Calculations on hexagonal Ru5Pt (P-62m, #189) with r2SCAN yield a closest Ru–Ru contact distance of 2.65 Å and a distance between the nearest ruthenium and platinum atoms of 2.68 Å. With r2SCAN+U, we obtain for Cs2Mn(AsO4)(CO3) (P21/m) a modulus of the manganese nuclear quadrupole coupling e²Qq/h of 36.4 MHz, a highest nuclear quadrupole resonance frequency of manganese of 10.5 MHz, a principal component of the electric field gradient at the carbon site of 2.71 ×10²¹ V/m², an EFG asymmetry parameter η at the C site of 0.53, a principal component of the electric field gradient at the arsenic site of -10.3 ×10²¹ V/m² and an EFG asymmetry parameter η at the As site of 0.43. With r2SCAN, we obtain for orthorhombic Er2ZrS5 (Pnma, #62) a principal component of the electric field gradient at the zirconium site of 4.27 ×10²¹ V/m², an EFG asymmetry parameter η at the Zr site of 0.84, a modulus of the zirconium nuclear quadrupole coupling e²Qq/h of 18.2 MHz and a highest nuclear quadrupole resonance frequency of zirconium of 4.93 MHz. With r2SCAN, we obtain for orthorhombic Sr11Au4In9 (Cmmm, #65) a mean Bader charge on strontium atoms of 1.30 e, a mean Bader charge on gold atoms of -1.33 e and a mean Bader charge on indium atoms of -1.00 e. With r2SCAN, we obtain for tetragonal Nb5Ge3 a mean Bader charge on niobium atoms of 0.71 e and a mean Bader charge on germanium atoms of -1.19 e. Calculations on triclinic TlHIF7 (P-1, #2) with r2SCAN yield a principal component of the electric field gradient at the thallium site of 4.76 ×10²¹ V/m², an EFG asymmetry parameter η at the Tl site of 0.85, a principal component of the electric field gradient at the hydrogen site of 1.41 ×10²¹ V/m², an EFG asymmetry parameter η at the H site of 0.01, a modulus of the hydrogen nuclear quadrupole coupling e²Qq/h of 0.097 MHz and a highest nuclear quadrupole resonance frequency of hydrogen of 0.073 MHz. Calculations on rhombohedral Tl4Ra3O9 (R32, #155) with r2SCAN yield a formation energy per atom of -1.51 eV atom⁻¹. Calculations on trigonal Zr8C3N3S2 (P-3m1, #164) with r2SCAN yield a real permittivity ε′ at 633 nm of -5.6 and an imaginary part of the dielectric function at 633 nm of 17. With r2SCAN, we obtain for tetragonal Sr2Ir3AgSn4 (P-4m2, #115) a formation energy per atom of -0.46 eV atom⁻¹. Calculations on tetragonal ScFe2Al4 (I4/mmm, #139) with r2SCAN yield an unscreened free-carrier plasma energy ħω_p of 2.39 eV, a first (lowest) plasmon energy of 16.62 eV, a percentage of solar radiation absorbed by an opaque slab of 48 %, a visible transmittance T_vis at a film thickness of 10 nm of 24 % and an absorptive part ε2 of the interband dielectric function averaged from 800 to 2500 nm of 30. Calculations on rock salt YP with r2SCAN yield an Y 4d PDOS per atom integrated over occupied states of 1.9, a P 3p PDOS per atom integrated over occupied states of 4.0 and an EF-referenced center of mass of the occupied P 3p partial DOS of -2.18 eV. With r2SCAN, we obtain for orthorhombic Ba6Pd2P (Pnnm, #58) a P magnetic moment of 0.04 μB. With r2SCAN, we obtain for monoclinic KB21H18 (C2, #5) a formation energy per atom of -0.20 eV atom⁻¹. Calculations on tetragonal RhVO4 (I4_1md, #109) with HSE06 yield a calculated Eg (direct) of 1.38 eV and a calculated band gap in the presence of spin-orbit coupling of 1.33 eV. Calculations on orthorhombic SnO2 (Pbcn, #60) with HSE06 yield a calculated VBM–CBM gap of 3.02 eV. Experimentally, SnO2 (P42/mnm) has a band gap of 3.7 eV (n-type). With r2SCAN, we obtain for orthorhombic Fe2Co (Cmcm, #63) an imaginary part of the dielectric constant due to interband transitions at 3 eV of 18 and an imaginary part of the dielectric constant due to interband transitions at 5 eV of 5.1.